| compound | symmetry | case | functional | remark | result |
|---|---|---|---|---|---|
| zincblende aluminum antimonide | - | (110) surface, 13.2 Å thick layer | DFT (PBEsol) | doubtful: it includes the strain energy of another functional's geometry | surface energy γ 0.63 J m-2 |
| IrTaSi2 | Pmn21, #31 | (100) surface, 8.3 Å thick layer | DFT (PBEsol) | - | density of states within about 0.2 eV of the Fermi energy 0.573 states/eV per atom |